{"compound": "tetragonal YSc4", "space_group": "I4/m, no. 87", "method": "TM", "theoretical band gap [eV]": 0.00}